Computed values

With DD-RSH-CAM, we obtain for Rh replacing Mo (RhMo) in 3R-molybdenum disulphide a zero phonon line (electron capture at charge 0) of 0.70 eV, a relaxation energy (electron capture at charge 0) of 0.11 eV, a mean phonon energy (electron capture at charge 0) of 23 meV, a lower bound on the Huang Rhys factor (electron capture at charge 0) of 4.8, a classical barrier to nonradiative capture (electron capture at charge 0) of 0.78 eV and an emission peak if radiative (electron capture at charge 0) of 0.59 eV. Calculations on the C interstitial (C_i) in monoclinic gallium(III) oxide with HSE (remark: a lower state may be missing; a charge may not be stable; this method missed its lab check on levels) yield a zero phonon line (hole capture at charge -1) of 3.64 eV, a relaxation energy (hole capture at charge -1) of 1.66 eV, a mean phonon energy (hole capture at charge -1) of 72 meV, a classical barrier to nonradiative capture (hole capture at charge -1) of 0.59 eV, an emission peak if radiative (hole capture at charge -1) of 1.98 eV and an emission width at 300 K (hole capture at charge -1) of 0.87 eV. Calculations on the Mg interstitial (Mg_i) in Al4Sb3As [P-43m] (alloy with ordered site occupancies) with r2SCAN+rVV10 with HSE06 band edges (remark: a lower state may be missing; the guest may have taken a host atom's site) yield a zero phonon line (hole capture at charge 0) of 0.94 eV, a relaxation energy (hole capture at charge 0) of 0.31 eV and an emission width at 300 K (hole capture at charge 0) of 0.30 eV. Calculations on Re replacing Zr (ReZr) in HZO (HfZrO4) [P-1] (alloy with ordered site occupancies) with HSE yield a zero phonon line (hole capture at charge 0) of 2.97 eV, a relaxation energy (hole capture at charge 0) of 1.41 eV, a mean phonon energy (hole capture at charge 0) of 57 meV, a lower bound on the Huang Rhys factor (hole capture at charge 0) of 24.7, a classical barrier to nonradiative capture (hole capture at charge 0) of 0.44 eV and an emission peak if radiative (hole capture at charge 0) of 1.57 eV. With r2SCAN+rVV10 with HSE06 band edges, we obtain for Sn replacing S (SnS) in Ge4SeS3 [P-1] (ordered-alloy cell, site 2i, Ge coordination number 3, mean interatomic distance to these Ge atoms 2.43 Å) (remark: a charge may not be stable) a zero phonon line (hole capture at charge -1) of 0.82 eV, a relaxation energy (hole capture at charge -1) of 0.26 eV, a mean phonon energy (hole capture at charge -1) of 18 meV, a lower bound on the Huang Rhys factor (hole capture at charge -1) of 14.3, a classical barrier to nonradiative capture (hole capture at charge -1) of 0.31 eV and an emission width at 300 K (hole capture at charge -1) of 0.28 eV. Calculations on Sb on Mg's site in MgZn3Se4 [P-43m] (an ordered alloy) with r2SCAN with HSE06 band edges yield a zero phonon line (hole capture at charge 0) of 2.07 eV, a relaxation energy (hole capture at charge 0) of 0.78 eV, a mean phonon energy (hole capture at charge 0) of 13 meV, a lower bound on the Huang Rhys factor (hole capture at charge 0) of 62.4, a classical barrier to nonradiative capture (hole capture at charge 0) of 0.53 eV and an emission width at 300 K (hole capture at charge 0) of 0.48 eV. Calculations on the Ta interstitial (Ta_i) in Al8SbAs7 [F-43m] (alloy with ordered site occupancies) with HSE (remark: a lower state may be missing; this method missed its lab check on levels) yield a zero phonon line (hole capture at charge +1) of 0.89 eV, a relaxation energy (hole capture at charge +1) of 0.15 eV, a mean phonon energy (hole capture at charge +1) of 40 meV, a lower bound on the Huang Rhys factor (hole capture at charge +1) of 3.8, a classical barrier to nonradiative capture (hole capture at charge +1) of 0.90 eV and an emission peak if radiative (hole capture at charge +1) of 0.74 eV. Calculations on Bi on Te's site in Mg3CdTe4 [P-43m] (an ordered alloy) with DD-RSH-CAM (remark: this method missed its lab check on levels) yield a zero phonon line (electron capture at charge 0) of 1.93 eV, a relaxation energy (electron capture at charge 0) of 0.48 eV, a mean phonon energy (electron capture at charge 0) of 25 meV, a lower bound on the Huang Rhys factor (electron capture at charge 0) of 19.3, a classical barrier to nonradiative capture (electron capture at charge 0) of 1.08 eV and an emission peak if radiative (electron capture at charge 0) of 1.44 eV. Calculations on Y replacing C (YC) in silicon carbodiimide nitride (Si2CN4) [Aea2] with r2SCAN with HSE06 band edges (remark: this method missed its lab check on levels) yield a zero phonon line (electron capture at charge 0) of 3.03 eV, a relaxation energy (electron capture at charge 0) of 1.34 eV and an emission width at 300 K (electron capture at charge 0) of 0.73 eV. With r2SCAN with HSE06 band edges, we obtain for Au replacing Mg (AuMg) in rutile magnesium fluoride (remark: this method missed its lab check on levels) a zero phonon line (hole capture at charge -1) of 5.44 eV, a relaxation energy (hole capture at charge -1) of 1.67 eV, a mean phonon energy (hole capture at charge -1) of 55 meV, a lower bound on the Huang Rhys factor (hole capture at charge -1) of 30.5, a classical barrier to nonradiative capture (hole capture at charge -1) of 2.12 eV and an emission width at 300 K (hole capture at charge -1) of 0.80 eV. With HSE, we obtain for the B interstitial (B_i) in MgZnSe2 [P-4m2] (alloy with ordered site occupancies) (remark: a lower state may be missing; a charge may not be stable; this method missed its lab check on levels) a zero phonon line (hole capture at charge 0) of 2.33 eV, a relaxation energy (hole capture at charge 0) of 1.26 eV, an emission peak if radiative (hole capture at charge 0) of 1.07 eV and an emission width at 300 K (hole capture at charge 0) of 0.63 eV. With DD-RSH-CAM, we obtain for Ag on Ta's site in ferroelectric LiTaO3 [R3c] a zero phonon line (electron capture at charge -2) of 3.52 eV, a relaxation energy (electron capture at charge -2) of 1.19 eV, a mean phonon energy (electron capture at charge -2) of 85 meV, a lower bound on the Huang Rhys factor (electron capture at charge -2) of 14.0, a classical barrier to nonradiative capture (electron capture at charge -2) of 1.14 eV and an emission peak if radiative (electron capture at charge -2) of 2.33 eV. With DD-RSH-CAM, we obtain for the Pd interstitial (Pd_i) in rhombohedral BTO (remark: a lower state may be missing; a charge may not be stable; this method missed its lab check on levels) a zero phonon line (hole capture at charge +1) of 3.54 eV, a relaxation energy (hole capture at charge +1) of 1.62 eV, a mean phonon energy (hole capture at charge +1) of 61 meV, a classical barrier to nonradiative capture (hole capture at charge +1) of 0.57 eV, an emission peak if radiative (hole capture at charge +1) of 1.92 eV and an emission width at 300 K (hole capture at charge +1) of 0.81 eV. With r2SCAN with HSE06 band edges, we obtain for the Ta interstitial (Ta_i) in rhombohedral LAO (remark: a lower state may be missing; the guest may have taken a host atom's site; an unsure finite-size correction) a zero phonon line (hole capture at charge +4) of 3.27 eV, a relaxation energy (hole capture at charge +4) of 0.81 eV, a mean phonon energy (hole capture at charge +4) of 59 meV, a lower bound on the Huang Rhys factor (hole capture at charge +4) of 13.6, a classical barrier to nonradiative capture (hole capture at charge +4) of 1.86 eV and an emission width at 300 K (hole capture at charge +4) of 0.57 eV. With HSE, we obtain for Bi replacing S (BiS) in zinc-blende cadmium sulphide [F-43m] (remark: not checked against measurements) a zero phonon line (hole capture at charge -1) of 1.52 eV, a relaxation energy (hole capture at charge -1) of 0.40 eV, a mean phonon energy (hole capture at charge -1) of 23 meV, a lower bound on the Huang Rhys factor (hole capture at charge -1) of 17.7, a classical barrier to nonradiative capture (hole capture at charge -1) of 0.78 eV and an emission peak if radiative (hole capture at charge -1) of 1.12 eV. With r2SCAN with HSE06 band edges, we obtain for interstitial Ni in Dy2O3 [Ia-3] (remark: a lower state may be missing) a zero phonon line (hole capture at charge +1) of 2.75 eV, a relaxation energy (hole capture at charge +1) of 1.62 eV and an emission width at 300 K (hole capture at charge +1) of 0.73 eV. With HSE, we obtain for the Cr interstitial (Cr_i) in wurtzite beryllia [P63mc] (remark: a lower state may be missing; this method missed its lab check on levels) a zero phonon line (hole capture at charge +1) of 5.15 eV, a relaxation energy (hole capture at charge +1) of 1.45 eV, a mean phonon energy (hole capture at charge +1) of 108 meV, a lower bound on the Huang Rhys factor (hole capture at charge +1) of 13.4, a classical barrier to nonradiative capture (hole capture at charge +1) of 2.37 eV and an emission peak if radiative (hole capture at charge +1) of 3.70 eV. Calculations on Ir replacing Zn (IrZn) in cubic zinc(II) selenide with HSE yield a zero phonon line (electron capture at charge +1) of 1.76 eV, a relaxation energy (electron capture at charge +1) of 0.29 eV, a mean phonon energy (electron capture at charge +1) of 25 meV, a lower bound on the Huang Rhys factor (electron capture at charge +1) of 11.6, a classical barrier to nonradiative capture (electron capture at charge +1) of 1.82 eV and an emission peak if radiative (electron capture at charge +1) of 1.46 eV. With r2SCAN+rVV10 with HSE06 band edges, we obtain for Mo on Ge's site in Ge4Se3S [P-1] (an ordered alloy, on the 2i site with 1 S + 2 Se neighbours at a mean 2.53 Å) a zero phonon line (electron capture at charge +1) of 0.77 eV, a relaxation energy (electron capture at charge +1) of 0.24 eV, a mean phonon energy (electron capture at charge +1) of 21 meV, a lower bound on the Huang Rhys factor (electron capture at charge +1) of 11.3, a classical barrier to nonradiative capture (electron capture at charge +1) of 0.29 eV and an emission width at 300 K (electron capture at charge +1) of 0.27 eV. With DD-RSH-CAM, we obtain for Zn replacing Si (ZnSi) in zirconium orthosilicate (ZrSiO4) [I41/amd] a zero phonon line (electron capture at charge -1) of 5.32 eV, a relaxation energy (electron capture at charge -1) of 1.54 eV, a mean phonon energy (electron capture at charge -1) of 55 meV, a lower bound on the Huang Rhys factor (electron capture at charge -1) of 28.1, a classical barrier to nonradiative capture (electron capture at charge -1) of 2.31 eV and an emission peak if radiative (electron capture at charge -1) of 3.77 eV. Calculations on Ru replacing Al (RuAl) in normal spinel magnesium aluminum oxide with DD-RSH-CAM yield a zero phonon line (electron capture at charge +1) of 5.23 eV, a relaxation energy (electron capture at charge +1) of 1.08 eV, a mean phonon energy (electron capture at charge +1) of 91 meV, a lower bound on the Huang Rhys factor (electron capture at charge +1) of 11.9, a classical barrier to nonradiative capture (electron capture at charge +1) of 3.97 eV and an emission peak if radiative (electron capture at charge +1) of 4.15 eV. Calculations on the Ar interstitial (Ar_i) in cubic boron arsenide with DD-RSH-CAM (remark: the carriers may be the host's own; a lower state may be missing; not converged with the cell's size; this method missed its lab check on levels) yield a zero phonon line (electron capture at charge +1) of 1.14 eV. Calculations on Sr replacing B (SrB) in Al7BN8 [Cm] (alloy with ordered site occupancies) with HSE (remark: a charge may not be stable; not checked against measurements) yield a zero phonon line (electron capture at charge 0) of 4.41 eV, a relaxation energy (electron capture at charge 0) of 0.79 eV, a mean phonon energy (electron capture at charge 0) of 81 meV, a lower bound on the Huang Rhys factor (electron capture at charge 0) of 9.8, a classical barrier to nonradiative capture (electron capture at charge 0) of 4.13 eV and an emission peak if radiative (electron capture at charge 0) of 3.62 eV. Calculations on Nb replacing Al (NbAl) in InAl3P4 [P-43m] (alloy with ordered site occupancies) with HSE yield a zero phonon line (electron capture at charge +1) of 1.38 eV, a relaxation energy (electron capture at charge +1) of 0.17 eV, a mean phonon energy (electron capture at charge +1) of 41 meV, a lower bound on the Huang Rhys factor (electron capture at charge +1) of 4.3, a classical barrier to nonradiative capture (electron capture at charge +1) of 2.08 eV and an emission peak if radiative (electron capture at charge +1) of 1.20 eV.